Compound, Symmetry, Theory, Calculated smallest direct gap [eV], Quasiparticle residue at the top of the valence band, CBM quasiparticle weight Z, Calculated Eg (with SOC) [eV], Calculated min. direct gap (incl. SOC) [eV]
AlSiSe3, "P-31m, trigonal", GW (G0W0 from r2SCAN), 3.41, 0.78, 0.80, 2.92, 3.30